Crystal  System  Functional  Remark  Result
F_i near the a-HfO2/a-InGa3Zn2O8 interface  0.1 Å into the amorphous HfO2 from interface 1, bonded to 1 Hf + 1 Zn at charge +1, bonded to 2 Hf + 1 Zn at charge -1  HISS  one site in one model; involves a charge at which the stack's own anions bond to each other; the same calculation in HSE06 missed its lab check  thermodynamic charge-state transition energy (+1/0) measured from the valence band top of amorphous InGa3Zn2O8 1.92 eV
an O vacancy with added S near the interface of amorphous Al2O3 on amorphous InGa3Zn2O8  0.3 Å into the amorphous InGa3Zn2O8 from interface 1  HISS  one site in one model; the passivant doesn't stay bonded at the defect; includes a wider rearrangement of the stack; an unsure charge correction; its depth differs with its charge; the same calculation in HSE06 missed its lab check  thermodynamic charge-state transition energy (+6/0) measured from the valence band top of amorphous InGa3Zn2O8 2.58 eV